DFT results

Within r²SCAN, CdMgS2 [P3m1] (remark: signs depend on the cell's orientation) is found to have a Pockels coefficient (r22) of 1.55 pm/V, a Pockels coefficient (r13) of -0.75 pm/V, a Pockels coefficient (r33) of 0.70 pm/V and a Pockels coefficient (r51) of -0.65 pm/V. Ba2In2O5 [Ima2] was studied in r²SCAN (remark: signs depend on the cell's orientation), where its Pockels coefficient (r33) equals -2.57 pm/V, its Pockels coefficient (r13) equals 2.34 pm/V, its Pockels coefficient (r51) equals 1.35 pm/V, its Pockels coefficient (r23) equals 0.73 pm/V and its Pockels coefficient (r42) equals 0.48 pm/V. Ge2TeS2 [Cc] was studied in r²SCAN and r²SCAN+rVV10 (remark: signs depend on the cell's orientation), where its Pockels coefficient (r62) equals 15.8 pm/V, its Pockels coefficient (r21) equals 14.9 pm/V, its Pockels coefficient (r11) equals 8.78 pm/V, its Pockels coefficient (r53) equals -3.03 pm/V, its Pockels coefficient (r31) equals -2.77 pm/V and its Pockels coefficient (r13) equals -2.62 pm/V. Within r²SCAN, TiGa2O5 [P21] (remark: signs depend on the cell's orientation) is found to have a Pockels coefficient (r63) of 0.15 pm/V and a Pockels coefficient (r32) of -0.05 pm/V. Pr3Si6N11 [P4bm] was studied in r²SCAN (remark: signs depend on the cell's orientation), where its Pockels coefficient (r13) equals -1.97 pm/V, its Pockels coefficient (r33) equals -0.97 pm/V and its Pockels coefficient (r51) equals -0.68 pm/V. BaAl2O4 [Ama2] was studied in r²SCAN (remark: signs depend on the cell's orientation), where its Pockels coefficient (r33) equals 0.76 pm/V, its Pockels coefficient (r51) equals -0.70 pm/V, its Pockels coefficient (r23) equals -0.48 pm/V, its Pockels coefficient (r13) equals -0.48 pm/V and its Pockels coefficient (r42) equals -0.22 pm/V. In2Se5 [Cc] was studied in r²SCAN and r²SCAN+rVV10 (remark: signs depend on the cell's orientation), where its Pockels coefficient (r42) equals -0.52 pm/V, its Pockels coefficient (r13) equals 0.49 pm/V, its Pockels coefficient (r33) equals 0.26 pm/V and its Pockels coefficient (r51) equals 0.12 pm/V. B3AsO6 [C2] was studied in r²SCAN (remark: signs depend on the cell's orientation), where its Pockels coefficient (r43) equals -7.71 pm/V, its Pockels coefficient (r63) equals 5.82 pm/V, its Pockels coefficient (r41) equals 5.06 pm/V, its Pockels coefficient (r61) equals -4.66 pm/V, its Pockels coefficient (r32) equals -1.28 pm/V and its Pockels coefficient (r12) equals -0.89 pm/V. Within r²SCAN, ZrRuTe [F-43m] (remark: signs depend on the cell's orientation) is found to have a Pockels coefficient (r41) of -0.95 pm/V. Ca3BaSi10O6N12 [P1] was studied in r²SCAN (remark: signs depend on the cell's orientation), where its Pockels coefficient (r62) equals -0.18 pm/V, its Pockels coefficient (r22) equals -0.17 pm/V, its Pockels coefficient (r12) equals -0.12 pm/V, its Pockels coefficient (r21) equals 0.11 pm/V, its Pockels coefficient (r32) equals 0.09 pm/V and its Pockels coefficient (r43) equals -0.07 pm/V. Within r²SCAN, YBi3V4O16 [C222] (remark: signs depend on the cell's orientation) is found to have a Pockels coefficient (r41) of -2.03 pm/V, a Pockels coefficient (r63) of -0.36 pm/V and a Pockels coefficient (r52) of -0.15 pm/V. AlLaBa2S5 [Cmc21] was studied in r²SCAN and r²SCAN+rVV10 (remark: signs depend on the cell's orientation), where its Pockels coefficient (r23) equals -1.80 pm/V, its Pockels coefficient (r42) equals -1.55 pm/V, its Pockels coefficient (r33) equals -0.86 pm/V, its Pockels coefficient (r13) equals 0.48 pm/V and its Pockels coefficient (r51) equals 0.45 pm/V. AgYSeS [P21] was studied in r²SCAN (remark: signs depend on the cell's orientation), where its Pockels coefficient (r41) equals 0.38 pm/V and its Pockels coefficient (r12) equals -0.29 pm/V. Within r²SCAN, β-GaLiO2 (remark: signs depend on the cell's orientation) is found to have a Pockels coefficient (r33) of -1.61 pm/V, a Pockels coefficient (r23) of 0.59 pm/V, a Pockels coefficient (r42) of 0.56 pm/V, a Pockels coefficient (r13) of 0.47 pm/V and a Pockels coefficient (r51) of 0.32 pm/V. Within r²SCAN, InGaN2 [I-42d] (remark: signs depend on the cell's orientation) is found to have a Pockels coefficient (r41) of 1.66 pm/V and a Pockels coefficient (r63) of 1.47 pm/V. Within r²SCAN, low-temperature argyrodite Li6AsS5I (remark: signs depend on the cell's orientation) is found to have a Pockels coefficient (r33) of 1.72 pm/V, a Pockels coefficient (r13) of -1.35 pm/V, a Pockels coefficient (r21) of 1.33 pm/V, a Pockels coefficient (r11) of -0.84 pm/V, a Pockels coefficient (r51) of -0.70 pm/V and a Pockels coefficient (r62) of 0.68 pm/V. AgScSeS [R3m] was studied in r²SCAN (remark: signs depend on the cell's orientation), where its Pockels coefficient (r22) equals -2.54 pm/V, its Pockels coefficient (r33) equals 0.63 pm/V, its Pockels coefficient (r51) equals -0.27 pm/V and its Pockels coefficient (r13) equals -0.14 pm/V. Within r²SCAN and r²SCAN+rVV10, W2SeS3 [Pm] (remark: signs depend on the cell's orientation) is found to have a Pockels coefficient (r33) of -0.83 pm/V, a Pockels coefficient (r21) of 0.54 pm/V, a Pockels coefficient (r62) of 0.54 pm/V, a Pockels coefficient (r11) of -0.50 pm/V, a Pockels coefficient (r42) of 0.06 pm/V and a Pockels coefficient (r51) of 0.05 pm/V. CaZrS3O12 [R3c] was studied in r²SCAN (remark: signs depend on the cell's orientation), where its Pockels coefficient (r13) equals -1.80 pm/V, its Pockels coefficient (r22) equals -1.30 pm/V, its Pockels coefficient (r33) equals 1.10 pm/V and its Pockels coefficient (r51) equals -0.63 pm/V. AlMgLa3SrO8 [Amm2] was studied in r²SCAN (remark: signs depend on the cell's orientation), where its Pockels coefficient (r42) equals 3.78 pm/V, its Pockels coefficient (r33) equals -2.79 pm/V, its Pockels coefficient (r23) equals 2.78 pm/V, its Pockels coefficient (r13) equals 1.77 pm/V and its Pockels coefficient (r51) equals 0.15 pm/V. RbZn2BO3Br2 [R32] was studied in r²SCAN (remark: signs depend on the cell's orientation), where its Pockels coefficient (r11) equals -0.49 pm/V and its Pockels coefficient (r41) equals 0.02 pm/V. Within r²SCAN, ZnNa2GeO4 [Pc] (remark: signs depend on the cell's orientation) is found to have a Pockels coefficient (r11) of 0.85 pm/V, a Pockels coefficient (r31) of -0.48 pm/V, a Pockels coefficient (r53) of -0.33 pm/V, a Pockels coefficient (r62) of -0.18 pm/V, a Pockels coefficient (r13) of 0.14 pm/V and a Pockels coefficient (r42) of -0.13 pm/V. Within r²SCAN and r²SCAN+rVV10, CaSr2P2 [Cmc21] (remark: signs depend on the cell's orientation) is found to have a Pockels coefficient (r23) of 2.20 pm/V, a Pockels coefficient (r13) of 1.38 pm/V, a Pockels coefficient (r42) of 1.19 pm/V, a Pockels coefficient (r33) of -1.18 pm/V and a Pockels coefficient (r51) of 0.64 pm/V. Within r²SCAN and r²SCAN+rVV10, AsTeS2 [P1] (remark: signs depend on the cell's orientation) is found to have a Pockels coefficient (r52) of 0.35 pm/V, a Pockels coefficient (r21) of -0.34 pm/V, a Pockels coefficient (r61) of -0.27 pm/V, a Pockels coefficient (r31) of 0.26 pm/V, a Pockels coefficient (r51) of -0.09 pm/V and a Pockels coefficient (r13) of 0.05 pm/V. CuSCN [P63mc] was studied in r²SCAN (remark: signs depend on the cell's orientation), where its Pockels coefficient (r33) equals 2.95 pm/V, its Pockels coefficient (r13) equals -1.55 pm/V and its Pockels coefficient (r51) equals -1.26 pm/V. Within r²SCAN, AlCdCuS3 [Cm] (remark: signs depend on the cell's orientation) is found to have a Pockels coefficient (r11) of -2.39 pm/V, a Pockels coefficient (r33) of 2.38 pm/V, a Pockels coefficient (r23) of 2.05 pm/V, a Pockels coefficient (r42) of 1.45 pm/V, a Pockels coefficient (r31) of 1.00 pm/V and a Pockels coefficient (r13) of -0.81 pm/V. CuAl5Te8 [C2] was studied in r²SCAN and r²SCAN+rVV10 (remark: signs depend on the cell's orientation), where its Pockels coefficient (r12) equals 2.84 pm/V, its Pockels coefficient (r61) equals 2.75 pm/V, its Pockels coefficient (r32) equals -2.68 pm/V, its Pockels coefficient (r43) equals -2.61 pm/V, its Pockels coefficient (r22) equals 0.62 pm/V and its Pockels coefficient (r52) equals 0.02 pm/V. Within r²SCAN, La4As2O4S5 [P1] (remark: signs depend on the cell's orientation) is found to have a Pockels coefficient (r33) of -1.33 pm/V, a Pockels coefficient (r21) of 1.09 pm/V, a Pockels coefficient (r43) of 1.05 pm/V, a Pockels coefficient (r32) of 0.71 pm/V, a Pockels coefficient (r12) of -0.58 pm/V and a Pockels coefficient (r61) of 0.40 pm/V. Within r²SCAN, ZnMg2As2 [P3m1] (remark: signs depend on the cell's orientation) is found to have a Pockels coefficient (r33) of -1.34 pm/V, a Pockels coefficient (r22) of -1.06 pm/V, a Pockels coefficient (r51) of -0.58 pm/V and a Pockels coefficient (r13) of 0.01 pm/V. Al2InP3 [Cc] was studied in r²SCAN (remark: signs depend on the cell's orientation), where its Pockels coefficient (r23) equals 0.76 pm/V, its Pockels coefficient (r13) equals 0.74 pm/V, its Pockels coefficient (r53) equals -0.05 pm/V and its Pockels coefficient (r31) equals 0.01 pm/V. Within r²SCAN, Ga2Cu2TeS3 [C2] (remark: signs depend on the cell's orientation) is found to have a Pockels coefficient (r43) of 2.87 pm/V, a Pockels coefficient (r32) of 2.50 pm/V, a Pockels coefficient (r63) of 2.05 pm/V, a Pockels coefficient (r52) of 1.95 pm/V, a Pockels coefficient (r41) of 1.91 pm/V and a Pockels coefficient (r22) of 1.85 pm/V. Within r²SCAN and r²SCAN+rVV10, BaAgAuGeS4 [C2] (remark: signs depend on the cell's orientation) is found to have a Pockels coefficient (r63) of 0.34 pm/V and a Pockels coefficient (r52) of 0.27 pm/V.